At the SevenNet-l3i5 (machine-learned potential) level, tetragonal TaVIr2 (space group I4mm) shows a formation energy of -0.55 eV per atom. According to SevenNet-0 (machine-learned potential), tetragonal Ti5ZnGa2 (space group I4/mmm) has a formation energy of -0.35 eV per atom.